Simulation summary

We ran HSE06@PBE on antifluorite dipotassium monosulfide (uniaxial strain ∥ [111]: +3%) and found that its calculated smallest direct gap is 3.492 eV.
When bcc elemental barium (P = 6 GPa) is calculated with revTPSS, the average DOS within approximately ±0.2 eV of the Fermi level is 1.183 states/eV per atom.
We ran LDA on ZrNi2Al (Fm-3m) and found that its average volume per atom is 13.5 Å3/atom.
When InBN2 (P-4m2) is calculated with PBE0, the calculated VBM–CBM gap is 2.76 eV.